Relaxed structures from a DFT study of Cu on Ga's site at the Ga core of the Lomer edge dislocation in GaAs (F-43m)

They can include metastable forms and reference structures, such as a clean host or a free molecule. Learned potentials proposed many of the starting structures, and made any amorphous part.

The defect in the dipole's cell (As280CuGa279, charge +2), relaxed in r2SCAN:
560
Lattice="19.9079 -20.1493 -2.0116 19.9108 20.1493 1.9971 0 0 16.0337" pbc="T T T"
Ga 19.953 -18 -0.008
As 22.046 -16.557 -0.008
As 18.077 -16.51 -0.008
Ga 24.439 -12.281 -0.013
Ga 20.442 -12.244 -0.013
Ga 16.55 -12.144 -0.01
Ga 12.636 -11.984 -0.007
As 26.511 -10.874 -0.011
As 22.457 -10.812 -0.012
As 10.616 -10.682 -0.006
As 14.641 -10.681 -0.01
As 18.529 -10.747 -0.016
Ga 8.613 -6.706 0.007
Ga 12.612 -6.689 0
Ga 16.472 -6.53 -0.03
Ga 20.365 -6.473 -0.011
Ga 24.375 -6.463 -0.011
Ga 28.466 -6.369 -0.011
Ga 32.58 -6.369 -0.012
As 10.607 -5.415 0.033
As 6.715 -5.246 0.016
As 14.465 -5.175 -0.047
As 18.347 -5.03 -0.013
As 22.312 -5.023 -0.011
As 26.353 -4.97 -0.011
As 34.693 -4.97 -0.012
As 30.524 -4.848 -0.011
Ga 11.816 -1.199 0.03
Ga 5.545 -0.811 0.005
Ga 15.677 -0.805 -0.007
Ga 1.538 -0.738 0.001
Ga 19.69 -0.737 -0.009
Ga 23.728 -0.697 -0.01
Ga 37.324 -0.696 -0.013
Ga 27.82 -0.62 -0.011
Ga 33.234 -0.619 -0.013
Ga 9.391 -1.197 0.064
As 19.555 -19.399 1.998
Ga 18.297 -15.095 1.995
Ga 22.26 -15.132 1.996
As 20.329 -13.664 1.995
As 24.35 -13.731 1.997
As 16.481 -13.52 1.995
Ga 18.527 -9.352 1.985
Ga 22.459 -9.368 1.994
Ga 26.501 -9.384 1.994
Ga 30.524 -9.387 1.992
Ga 10.618 -9.344 1.997
Ga 14.638 -9.344 1.997
As 8.597 -8.044 2.006
As 12.632 -8.032 1.999
As 16.569 -7.919 1.973
As 20.472 -7.899 1.992
As 24.463 -7.924 1.993
As 28.51 -7.866 1.993
Ga 10.61 -4.036 2.002
Ga 6.821 -3.867 2.008
Ga 14.393 -3.853 1.983
Ga 18.167 -3.624 1.993
Ga 22.133 -3.594 1.994
Ga 26.221 -3.516 1.993
Ga 34.828 -3.516 1.992
Ga 30.525 -3.356 1.993
As 8.779 -2.53 2.024
As 12.431 -2.521 1.991
As 5.109 -2.213 2.002
As 16.115 -2.208 1.989
As 20.049 -2.144 1.993
As 24.058 -2.115 1.994
As 36.991 -2.114 1.991
As 28.223 -2.021 1.993
As 32.828 -2.02 1.992
Ga 8.19 1.941 1.996
Ga 13.051 1.943 1.984
Ga 4.056 2.11 2.003
Ga 17.18 2.11 1.992
Ga 21.191 2.146 1.994
Ga 25.13 2.203 1.995
Ga 35.927 2.207 1.99
Ga 28.795 2.679 1.993
Ga 32.262 2.681 1.992
As 10.619 3.127 1.998
As 6.244 3.481 2.005
As 14.995 3.485 1.997
As 19.098 3.589 1.996
As 23.068 3.633 1.995
As 26.771 3.929 1.993
As 34.285 3.932 1.991
As 30.528 4.276 1.992
Ga 8.602 7.739 1.998
Ga 12.634 7.74 1.997
Ga 16.707 7.874 1.997
Ga 20.697 7.895 1.998
Ga 24.592 7.997 1.995
Ga 28.511 8.162 1.993
As 10.617 9.258 2
As 14.631 9.277 1.999
As 18.687 9.338 1.999
As 22.606 9.387 1.999
As 26.501 9.459 1.995
Ga 24.625 13.568 2.004
Ga 16.76 13.684 1.999
Ga 20.763 13.668 1.998
As 18.822 15.124 1.998
As 22.781 15.107 1.999
Ga 11.827 -1.175 3.929
Ga 19.955 -17.999 4
As 22.051 -16.558 4.002
As 18.079 -16.508 4.001
Ga 24.44 -12.281 4.004
Ga 20.441 -12.241 4
Ga 16.557 -12.149 4
Ga 12.637 -11.986 4.002
As 26.512 -10.875 4
As 22.458 -10.811 4.001
As 10.618 -10.683 4.001
As 14.648 -10.69 3.998
As 18.529 -10.741 3.998
Ga 8.624 -6.7 4.003
Ga 12.605 -6.692 3.999
Ga 16.513 -6.576 3.991
Ga 20.377 -6.479 3.997
Ga 24.381 -6.465 3.998
Ga 28.469 -6.37 3.998
Ga 32.581 -6.37 3.997
As 10.61 -5.386 3.995
As 6.719 -5.247 3.999
As 14.51 -5.242 3.972
As 18.361 -5.041 3.993
As 22.32 -5.025 3.997
As 26.357 -4.971 3.997
As 34.693 -4.971 3.996
As 30.525 -4.849 3.997
Ga 9.398 -1.182 3.965
Ga 5.535 -0.815 3.998
Ga 15.698 -0.817 3.987
Ga 1.533 -0.741 4.008
Ga 19.699 -0.742 3.997
Ga 23.731 -0.698 3.998
Ga 37.322 -0.696 3.995
Ga 27.822 -0.62 3.998
Ga 33.233 -0.619 3.996
As 7.733 0.547 3.998
As 13.499 0.549 3.984
As 3.672 0.705 4.008
As 17.56 0.705 3.996
As 21.588 0.747 3.999
As 25.625 0.817 3.999
As 35.431 0.821 3.994
As 29.286 1.344 3.997
As 31.772 1.346 3.996
Ga 10.619 4.671 3.989
Ga 6.411 4.929 4.006
Ga 14.83 4.932 3.996
Ga 18.882 5.012 3.999
Ga 22.848 5.047 3.999
Ga 26.68 5.299 3.998
Ga 34.378 5.304 3.995
Ga 30.53 5.574 3.996
As 8.583 6.234 4.004
As 12.654 6.234 4.001
As 16.796 6.421 4.001
As 20.812 6.474 4.001
As 24.663 6.621 3.997
As 28.518 6.83 3.997
As 32.539 6.834 3.994
Ga 14.639 10.766 4.003
Ga 18.681 10.782 4.003
Ga 22.6 10.778 4.003
Ga 26.502 10.794 4.003
As 16.677 12.225 4.003
As 20.667 12.246 4.002
As 24.557 12.201 4.005
As 12.63 12.284 4.004
Ga 22.967 16.521 4.001
Ga 19.005 16.554 4.003
As 21.089 18.004 4.001
As 8.81 -2.571 5.934
As 12.434 -2.58 5.862
As 19.558 -19.397 6.006
Ga 18.301 -15.095 6.007
Ga 22.268 -15.135 6.008
As 20.335 -13.668 6.006
As 24.362 -13.742 6.011
As 16.484 -13.52 6.008
Ga 14.643 -9.35 6.001
Ga 18.53 -9.354 6.008
Ga 22.459 -9.365 6.005
Ga 26.502 -9.384 6.004
Ga 30.525 -9.388 6.002
Ga 10.617 -9.349 6.007
As 8.594 -8.051 5.996
As 12.634 -8.041 5.995
As 16.572 -7.922 6.01
As 20.472 -7.898 6.004
As 24.464 -7.924 6.003
As 28.511 -7.866 6.002
Ga 10.622 -4.109 6.026
Ga 6.799 -3.9 6.002
Ga 14.441 -3.898 5.976
Ga 18.18 -3.636 5.999
Ga 22.137 -3.597 6.002
Ga 26.223 -3.517 6.002
Ga 34.829 -3.517 6.001
Ga 30.525 -3.357 6.001
As 5.112 -2.218 6.002
As 16.126 -2.214 5.991
As 20.053 -2.146 6.001
As 24.06 -2.116 6.003
As 36.993 -2.114 5.999
As 28.225 -2.021 6.002
As 32.829 -2.02 6.001
Ga 8.221 1.951 5.965
Ga 13.037 1.953 5.955
Ga 4.065 2.111 6.005
Ga 17.177 2.109 5.994
Ga 21.191 2.146 6.002
Ga 25.13 2.203 6.004
Ga 35.928 2.207 5.998
Ga 28.796 2.68 6.002
Ga 32.263 2.682 6
As 10.624 3.145 6
As 6.259 3.479 6.014
As 14.988 3.487 6.001
As 19.096 3.589 6.003
As 23.068 3.635 6.004
As 26.772 3.929 6.002
As 34.287 3.933 6
As 30.529 4.277 6.001
Ga 8.604 7.738 6.009
Ga 12.633 7.739 6.005
Ga 16.706 7.872 6.006
Ga 20.695 7.895 6.005
Ga 24.586 7.99 6.003
Ga 28.512 8.16 6.002
As 10.618 9.258 6.009
As 14.631 9.276 6.007
As 18.686 9.337 6.007
As 22.605 9.387 6.005
As 26.495 9.448 6.001
Ga 24.624 13.568 6.007
Ga 16.76 13.683 6.008
Ga 20.762 13.667 6.006
As 18.821 15.123 6.006
As 22.779 15.105 6.003
Ga 12.459 -1.469 7.938
Ga 19.966 -18 8.012
As 22.067 -16.565 8.013
As 18.086 -16.512 8.011
Ga 24.44 -12.279 8.011
Ga 20.443 -12.243 8.011
Ga 16.551 -12.144 8.012
Ga 12.637 -11.985 8.012
As 26.513 -10.875 8.008
As 22.458 -10.811 8.009
As 10.617 -10.683 8.013
As 14.642 -10.681 8.012
As 18.531 -10.747 8.012
Ga 8.594 -6.736 8.005
Ga 12.634 -6.721 8.002
Ga 16.491 -6.548 8.017
Ga 20.371 -6.476 8.009
Ga 24.378 -6.464 8.007
Ga 28.468 -6.37 8.007
Ga 32.58 -6.37 8.006
As 10.609 -5.467 7.981
As 6.714 -5.252 8.01
As 14.48 -5.197 8.02
As 18.353 -5.033 8.01
As 22.316 -5.024 8.008
As 26.355 -4.97 8.006
As 34.694 -4.971 8.005
As 30.525 -4.849 8.006
Ga 8.771 -1.477 8.031
Ga 5.485 -0.843 8.019
Ga 15.759 -0.833 8.006
Ga 1.53 -0.745 8.018
Ga 19.709 -0.745 8.007
Ga 23.733 -0.699 8.007
Ga 37.324 -0.697 8.004
Ga 27.823 -0.62 8.006
Ga 33.234 -0.619 8.005
As 7.734 0.626 8.03
As 13.538 0.62 7.998
As 3.668 0.719 8.02
As 17.581 0.72 8.007
As 21.592 0.749 8.008
As 25.626 0.817 8.008
As 35.434 0.821 8.003
As 29.287 1.343 8.006
As 31.774 1.346 8.004
Ga 10.627 4.671 8.016
Ga 6.429 4.914 8.028
Ga 14.826 4.926 8.012
Ga 18.882 5.012 8.008
Ga 22.848 5.047 8.009
Ga 26.681 5.299 8.007
Ga 34.38 5.304 8.004
Ga 30.531 5.574 8.006
As 8.591 6.232 8.016
As 12.656 6.234 8.011
As 16.794 6.417 8.01
As 20.813 6.475 8.009
As 24.663 6.621 8.009
As 28.519 6.831 8.007
As 32.541 6.834 8.004
Ga 14.638 10.764 8.012
Ga 18.68 10.78 8.011
Ga 22.597 10.776 8.009
Ga 26.497 10.787 8.002
As 16.676 12.223 8.012
As 20.665 12.245 8.01
As 24.555 12.199 8.007
As 12.63 12.283 8.013
Ga 22.963 16.51 8.008
Ga 19.006 16.551 8.011
As 21.092 18.003 8.009
As 19.583 -19.402 10.015
Ga 18.3 -15.095 10.014
Ga 22.268 -15.135 10.015
As 20.334 -13.669 10.013
As 24.358 -13.736 10.014
As 16.482 -13.521 10.015
Ga 22.456 -9.364 10.012
Ga 26.501 -9.383 10.012
Ga 30.524 -9.388 10.012
Ga 10.617 -9.345 10.016
Ga 14.632 -9.341 10.018
Ga 18.525 -9.349 10.015
As 8.597 -8.04 10.024
As 12.625 -8.025 10.025
As 16.564 -7.916 10.019
As 20.468 -7.896 10.014
As 24.462 -7.923 10.012
As 28.51 -7.866 10.011
Ga 10.62 -4.156 9.956
Ga 6.747 -3.94 10.041
Ga 14.334 -3.804 10.018
Ga 18.149 -3.624 10.014
Ga 22.124 -3.594 10.011
Ga 26.218 -3.517 10.01
Ga 34.829 -3.517 10.009
Ga 30.524 -3.357 10.01
As 5.108 -2.218 10.037
As 16.093 -2.196 10.031
As 20.036 -2.145 10.014
As 24.053 -2.116 10.012
As 36.995 -2.114 10.008
As 28.222 -2.022 10.011
As 32.83 -2.02 10.009
Ga 4.09 2.11 10.033
Ga 17.179 2.113 10.022
Ga 21.192 2.145 10.014
Ga 25.132 2.203 10.013
Ga 35.933 2.207 10.007
Ga 28.798 2.679 10.011
Ga 32.266 2.681 10.009
As 10.652 3.145 10.025
As 6.291 3.457 10.037
As 14.988 3.479 10.014
As 19.099 3.59 10.011
As 23.069 3.634 10.013
As 26.773 3.929 10.011
As 34.29 3.932 10.008
As 30.531 4.276 10.009
Ga 8.606 7.738 10.022
Ga 12.633 7.737 10.02
Ga 16.706 7.869 10.015
Ga 20.696 7.894 10.014
Ga 24.59 7.995 10.013
Ga 28.51 8.161 10.011
As 10.619 9.258 10.018
As 14.631 9.274 10.016
As 18.686 9.335 10.015
As 22.606 9.387 10.013
As 26.499 9.458 10.013
Ga 24.617 13.56 10.01
Ga 16.759 13.682 10.016
Ga 20.76 13.664 10.015
As 18.821 15.122 10.015
As 22.779 15.103 10.014
As 8.783 -2.66 10.087
As 12.281 -2.473 10.055
Ga 8.284 1.945 10.084
Ga 13.067 1.902 10.089
Ga 19.963 -18 12.019
As 22.062 -16.566 12.015
As 18.084 -16.512 12.016
Ga 24.438 -12.278 12.017
Ga 20.442 -12.243 12.016
Ga 16.55 -12.145 12.018
Ga 12.634 -11.985 12.019
As 26.512 -10.874 12.016
As 22.456 -10.81 12.016
As 10.616 -10.68 12.022
As 14.641 -10.684 12.02
As 18.529 -10.746 12.016
Ga 8.628 -6.698 12.024
Ga 12.595 -6.678 12.025
Ga 16.47 -6.529 12.012
Ga 20.362 -6.471 12.016
Ga 24.373 -6.462 12.015
Ga 28.465 -6.369 12.015
Ga 32.579 -6.37 12.014
As 10.604 -5.369 12.033
As 6.705 -5.266 12.05
As 14.459 -5.174 12.018
As 18.343 -5.027 12.019
As 22.31 -5.022 12.016
As 26.352 -4.97 12.015
As 34.693 -4.971 12.013
As 30.523 -4.849 12.014
Cu 11.968 -1.294 12.033
Ga 5.621 -0.837 12.038
Ga 15.677 -0.77 12.025
Ga 1.569 -0.743 12.028
Ga 19.696 -0.735 12.017
Ga 23.73 -0.697 12.016
Ga 37.337 -0.697 12.012
Ga 27.822 -0.62 12.015
Ga 33.239 -0.619 12.013
As 7.939 0.477 12.045
As 13.459 0.479 12.04
As 3.743 0.693 12.029
As 17.57 0.711 12.018
As 21.59 0.747 12.017
As 25.625 0.816 12.017
As 35.443 0.819 12.011
As 29.289 1.342 12.014
As 31.776 1.345 12.013
Ga 10.625 4.667 12.039
Ga 6.422 4.922 12.032
Ga 14.831 4.92 12.024
Ga 18.883 5.01 12.018
Ga 22.849 5.048 12.017
Ga 26.681 5.3 12.015
Ga 34.379 5.303 12.012
Ga 30.53 5.574 12.014
As 8.589 6.232 12.026
As 12.657 6.231 12.024
As 16.795 6.416 12.019
As 20.813 6.474 12.018
As 24.664 6.623 12.017
As 28.518 6.831 12.015
As 32.54 6.834 12.013
Ga 14.638 10.764 12.021
Ga 18.679 10.779 12.019
Ga 22.599 10.776 12.017
Ga 26.502 10.795 12.019
As 16.676 12.223 12.02
As 20.665 12.244 12.019
As 24.555 12.202 12.018
As 12.63 12.283 12.021
Ga 22.956 16.505 12.023
Ga 19.006 16.55 12.021
As 21.093 18.005 12.022
Ga 9.44 -1.472 12.129
As 19.557 -19.399 14.022
Ga 18.298 -15.096 14.021
Ga 22.266 -15.137 14.019
As 20.333 -13.67 14.018
As 24.358 -13.74 14.016
As 16.481 -13.521 14.021
Ga 22.455 -9.363 14.019
Ga 26.499 -9.382 14.019
Ga 30.524 -9.387 14.018
Ga 10.616 -9.341 14.026
Ga 14.628 -9.336 14.02
Ga 18.521 -9.345 14.015
As 8.601 -8.032 14.029
As 12.622 -8.021 14.025
As 16.561 -7.912 14.01
As 20.466 -7.895 14.019
As 24.46 -7.922 14.019
As 28.509 -7.866 14.019
Ga 6.782 -3.895 14.044
Ga 14.303 -3.757 13.992
Ga 18.139 -3.614 14.021
Ga 22.121 -3.591 14.02
Ga 26.217 -3.516 14.019
Ga 34.829 -3.516 14.017
Ga 30.523 -3.356 14.018
As 12.283 -2.437 14.032
As 5.108 -2.209 14.034
As 16.089 -2.185 14.015
As 20.032 -2.143 14.02
As 24.051 -2.116 14.02
As 36.994 -2.113 14.016
As 28.221 -2.022 14.019
As 32.829 -2.02 14.017
Ga 8.257 1.927 14.042
Ga 13.079 1.899 14.008
Ga 4.082 2.107 14.033
Ga 17.18 2.112 14.022
Ga 21.192 2.146 14.021
Ga 25.131 2.203 14.021
Ga 35.932 2.207 14.015
Ga 28.797 2.679 14.018
Ga 32.265 2.681 14.018
As 10.645 3.129 14.035
As 6.279 3.455 14.021
As 14.994 3.48 14.027
As 19.1 3.589 14.023
As 23.069 3.634 14.021
As 26.773 3.929 14.019
As 34.288 3.931 14.016
As 30.53 4.276 14.018
Ga 8.604 7.739 14.03
Ga 12.634 7.737 14.028
Ga 16.707 7.87 14.023
Ga 20.697 7.895 14.022
Ga 24.59 7.996 14.021
Ga 28.511 8.162 14.019
As 10.618 9.258 14.027
As 14.631 9.275 14.025
As 18.686 9.336 14.023
As 22.607 9.389 14.022
As 26.499 9.457 14.023
Ga 24.611 13.553 14.03
Ga 16.758 13.682 14.024
Ga 20.758 13.663 14.024
As 18.82 15.122 14.024
As 22.775 15.101 14.027
Ga 10.598 -4.087 14.078
As 8.767 -2.586 14.153
As 7.737 0.548 16.037
As 13.482 0.542 16.032
As 3.676 0.704 16.034
As 17.553 0.705 16.025
As 21.584 0.746 16.024
As 25.623 0.816 16.024
As 35.432 0.82 16.019
As 29.286 1.343 16.022
As 31.772 1.345 16.021
Ga 10.625 4.663 16.031
Ga 6.42 4.914 16.025
Ga 14.832 4.928 16.025
Ga 18.884 5.013 16.026
Ga 22.849 5.048 16.025
Ga 26.681 5.3 16.023
Ga 34.378 5.303 16.02
Ga 30.529 5.574 16.022
As 8.588 6.229 16.031
As 12.656 6.232 16.031
As 16.797 6.42 16.028
As 20.814 6.476 16.027
As 24.664 6.623 16.025
As 28.518 6.831 16.023
As 32.539 6.833 16.02
Ga 14.639 10.765 16.029
Ga 18.68 10.78 16.028
Ga 22.598 10.775 16.029
Ga 26.507 10.801 16.024
As 16.676 12.224 16.029
As 20.666 12.245 16.029
As 24.554 12.198 16.036
As 12.63 12.284 16.029
Ga 22.964 16.516 16.028
Ga 19.007 16.553 16.027
As 21.093 18.006 16.027
